Calculations on an O vacancy with added 2 H near the interface of orthorhombic Hf0.5Zr0.5O2(100) on amorphous SiO2 (within orthorhombic-phase Hf0.5Zr0.5O2 at a distance of 0.3 Å from interface 1) with HISS (remark: one site in one model; the passivant doesn't stay bonded at the defect; the same calculation in HSE06 missed its lab check) yield a (+4/+2) charge transition level above the VBM of orthorhombic Hf0.5Zr0.5O2 of 3.41 eV.